DFT results

HgZn4S2Se3 (R3m) / r2SCAN / mean electron effective mass 0.13 m_e
Pb3SrNb2O9 (P-3m1) / AM05 / mean electron effective mass 0.51 m_e
CdMg2ZnSeTe3 (Amm2) / r2SCAN / mean electron effective mass 0.18 m_e
Al6PAs3Sb2 (P-4m2, no. 115) / TM (remark: doubtful) / mean electron effective mass 0.24 m_e
CsAuTe (Cmcm, no. 63) / BEEF-vdW / mean electron effective mass 0.91 m_e
RbCsY2Se4 (P-6m2, no. 187) / r2SCAN+D3(BJ)+SOC / mean electron effective mass 0.52 m_e
CsTlSe (C2/m, no. 12) / PBEsol / mean electron effective mass 0.48 m_e
Mg3CdO4 (R-3m, no. 166) / PBEsol+D3(BJ)+U / mean electron effective mass 0.35 m_e
CdZnGeS4 (I-4, no. 82) / HSE06 / mean electron effective mass 0.23 m_e
Mg2HfZrN4 (P2/m, no. 10) / r2SCAN (remark: doubtful) / mean electron effective mass 0.37 m_e
ScNbO4 (C2/m, no. 12) / r2SCAN+D3(BJ)-ATM / mean electron effective mass 1.03 m_e
LuSc3N4 (P-6m2) / PBEsol (remark: doubtful: the gap is so narrow that the bands may be inverted) / mean electron effective mass 0.30 m_e
Li2AgPSe3S (Cm) / PBEsol / mean electron effective mass 0.46 m_e
BaMgAg2V2O8 (P-3) / r2SCAN / mean electron effective mass 3.47 m_e
SrAl2Te4 (Cccm, no. 66) / LDA / mean electron effective mass 0.29 m_e
Cs2AlBr5 (P4/mmm) / mTASK / mean electron effective mass 0.77 m_e
AgTlTe (P4/nmm) / WC / mean electron effective mass 0.15 m_e
CdP2O6 (P-31m) / HSE06 / mean electron effective mass 0.38 m_e
AgHSe (Aem2, no. 39) / LDA / mean electron effective mass 0.25 m_e
K2LaAgI6 (P-3m1, no. 164) / r2SCAN / mean electron effective mass 1.53 m_e
K2ZnGeCl6 (R3, no. 146) / r2SCAN+SOC / mean electron effective mass 0.85 m_e
NaLa2C3O9F (P-6m2, no. 187) / PBEsol (remark: doubtful: two programs disagree under PBEsol) / mean electron effective mass 2.50 m_e
GaAlNP (Cc, no. 9) / TM (remark: doubtful) / mean electron effective mass 0.34 m_e
Al4Se3S (Cm, no. 8) / BEEF-vdW (remark: doubtful) / mean electron effective mass 0.55 m_e